Simulation summary

According to rev-vdW-DF2, TiSi5C6 (P3m1) has a calculated smallest direct gap of 1.215 eV.

At the SOGGA11-X level, orthorhombic ordered AlP0.25As0.75 (Pmm2) (uniaxial strain ∥ [001]: -1.5%) shows a calculated smallest direct gap of 3.760 eV.

At the DFT-HSE06 level, orthorhombic KNaAu2Te2 (Amm2) (in the KNaAu2Se2 lattice) shows a calculated smallest direct gap of 2.592 eV.

According to RS-DDH, hexagonal InGaAlN3 (P6_3mc) has a calculated smallest direct gap of 2.266 eV.

At the LAK level, rhombohedral SrPb3S4 (R-3m) shows a calculated smallest direct gap of 1.711 eV.

At the DFT-PBEsol level, trigonal ZnSiN2 (P3m1) (P = 6 GPa) shows a calculated smallest direct gap of 0.917 eV.

At the HISS level, tetragonal RbNa2SbO4 (I-42m) shows a calculated smallest direct gap of 5.388 eV.

At the DFT (LDA) level, monoclinic RbCsI2Se6 (Pm) shows a calculated smallest direct gap of 0.186 eV.